Calculated properties

Crystal  Symmetry  Case  Method  Mean distance to the nearest neighbour [Å]  Shortest distance from O to its first shell of neighbours [Å]  Longest distance from O to its first shell of neighbours [Å]
LiBiPb2O6  R3  biaxially strained by -1.5% in the (0001) plane, cell otherwise fixed  DFT-PBEsol  2.161  2.127  2.361